Computed values

Ta4Ag (I4/m) | BEEF-vdW | density of states within about 0.2 eV of the Fermi level 0.837 states/eV per atom
Hg2CdTe3 (P-3m1), on the lattice of Hg2ZnTe3 | BEEF-vdW | density of states within about 0.2 eV of the Fermi level 0.562 states/eV per atom
Fe5Ir (Cmmm), at 5 GPa | DFT (PBEsol) | density of states within about 0.2 eV of the Fermi level 0.960 states/eV per atom | spin polarisation near the Fermi level 20.30 % | largest spin moment on one atom 2.429 μB
BaSn (P4/mmm) | mBEEF (remark: doubtful) | density of states within about 0.2 eV of the Fermi level 0.436 states/eV per atom | mean Fermi velocity 8.323 10⁵ m/s | energy relative to the P63/mmc structure -23.18 meV/atom